Computed values

beta-Ga2O3 (space group C2/m), Sr on Ga's site, charge +1, spin 1, on the Ga site with 6 O at a mean 2.00 Å, about Cs symmetry, nucleus: Ga with 6 O at 1.93 to 2.07 Å, 2.07 Å from the atom with the most spin, mean of 2 alike by HSE06 (remark: a lower, rearranged state exists; the isotropic part lacks core polarization) → ⁶⁹Ga principal hyperfine coupling constant (smallest in magnitude) -16.5 MHz, ⁶⁹Ga principal hyperfine coupling constant (second largest in magnitude) -17.2 MHz, principal value of A(⁶⁹Ga) with the greatest magnitude -17.5 MHz
regular Si atom (as a self-trapping site) near the interface of amorphous HfO2 on amorphous SiO2, 2.9 Å into the amorphous SiO2 from interface 1, at a site bonded to 4 O by HSE06 (remark: one site in one model; this method missed its lab check) → isotropic Si-29 hyperfine coupling constant of the atom with the largest spin density, charge state -1 -1509.8 MHz